Computed values

Compound  System  Functional  Remark  Bader atomic charge q(Ru) in the electronic ground state [e]  Bader charge of Ru with the core hole (hole charge included) [e]
clean Ru(0001) surface  surface Ru atom (bonded to 9 Ru, and to O of the adsorbate; 0.1 Å above the adsorbate-free surface's top heavy atom) beside the adsorbed product of the step MoOCl4 → MoOCl3* + Cl*, coverage 0.99 per nm²  r2SCAN on r2SCAN+rVV10 geometries  the product may have lower forms  0.17  -0.13